Calculated properties

DD-RSH-CAM gives a Ni interstitial (Ni_i) in 3C-carborundum a r_min(Ni–C), charge state q = +2 of 1.93 Å, a r_min(Ni–C), charge state q = +1 of 1.95 Å and a r_min(Ni–C), charge state q = 0 of 1.98 Å.